Computed values

According to r²SCAN, ZrNi2Si2(100) surface (P4/nmm, No. 129) (7.6 Å film) has an average nearest-neighbor distance of 2.346 Å, a z_max − z_min of the slab's atomic positions of 6.095 Å and a shortest interatomic distance of 2.210 Å. According to GGA-PBEsol, a slab cut parallel to the (110) plane of RuPtNi2Al2 (about 8 Å thick, with Ag for the outermost Al) has an average nearest-neighbor distance of 2.451 Å, a thickness between the outermost atoms of 6.732 Å and a distance from a substituted site to the nearest host atom in the film of 2.499 Å.